DFT results

We ran r2SCAN on La₄Ag₂Au₅ (P2/m, no. 10) and found that its ħω_p is 3.52 eV, its rms band velocity at the Fermi level is 4.13 ×10⁵ m/s, its ρ·λ is 17.8 ×10⁻¹⁶ Ω m², its smallest intraband plasma frequency is 3.34 eV, its largest principal plasma frequency is 3.73 eV and its ρλ product along the best axis is 16.3 ×10⁻¹⁶ Ω m².